{"compound": "Mg4Ag3Au", "space_group": "Im-3m", "method": "PBE+D4", "remark": "doubtful", "maximum phonon frequency at Γ (simulation cell) [1/cm]": 316.7}
{"compound": "trigonal ordered GaSe0.25S0.75", "space_group": "P3m1", "system": "chlorine substituting for selenium, 1 in 4", "method": "PBE+D3(BJ)", "a-axis lattice constant [Å]": 3.644, "c-axis lattice parameter [Å]": 15.58, "average bond length at the dopant site (3 nearest neighbors) [Å]": 2.570, "change in cell volume per atom [%]": -0.364}
{"compound": "(110)-oriented rock-salt lead sulphide surface", "system": "14.6 Å film", "experimental value": "bulk PbS (galena, Fm-3m): band gap = 0.4 eV", "method": "HSE", "computed bandgap [eV]": 0.52}
{"compound": "monoclinic GeSi2N4", "space_group": "P21/m", "system": "gallium substituting for silicon (site 2 of 2), 1 in 8", "method": "GGA-PBEsol", "computed widest DOS gap near the Fermi level EF [eV]": 3.450, "computed energy gap between occupied and unoccupied states [eV]": 0.000}
{"compound": "ZnSiN2", "space_group": "R3m", "method": "HSE06@PBE", "computed widest DOS gap near the Fermi level EF [eV]": 2.061, "computed energy gap between occupied and unoccupied states [eV]": 2.061}
{"compound": "(110)-oriented tetragonal Fe2CoAl surface", "space_group": "P4/mmm", "system": "3.9 Å film", "method": "BLYP", "electronic DOS in a window of about ±0.2 eV centered on the Fermi energy [states/eV per atom]": 0.924, "spin polarization ratio near the Fermi energy [%]": -48.95, "largest local spin magnetic moment μ_spin [Bohr magnetons]": 2.432}
{"compound": "monoclinic ordered Ge0.2Si0.8", "space_group": "Cm", "system": "neutral germanium vacancy (site 1 of 2), 30-atom cell, Ge-rich", "method": "GGA-PBE", "remark": "doubtful: it includes the strain energy of another functional's geometry", "ΔEf [eV]": 2.98}
{"compound": "ZrTi4N5", "space_group": "C2/m", "system": "neutral Ti vacancy (site 1 of 2), 30-atom cell", "method": "GGA-PBEsol", "electronic DOS in a window of about ±0.4 eV centered on the Fermi energy [states/eV per atom]": 0.310}
{"compound": "trigonal BaSr2ZrTi2O9", "space_group": "P-3m1", "method": "MACE-MPA-0+D3(BJ) (machine-learned potential)", "B0 [GPa]": 169}
{"compound": "(110)-oriented zinc-blende Si0.5Sn0.5 surface", "system": "10.7 Å film, hydrogen-capped", "method": "LDA", "VBM depth below vacuum [eV]": 4.50}
{"compound": "orthorhombic Ru2Si", "space_group": "Pnma", "method": "GGA-PBEsol", "V/N [A^3/atom]": 12.9}
{"compound": "(001)-oriented orthorhombic ordered Mg0.6Zn0.4O surface", "space_group": "Immm", "system": "15.0 Å film", "method": "GGA-PBEsol", "VBM depth below vacuum [eV]": 4.31}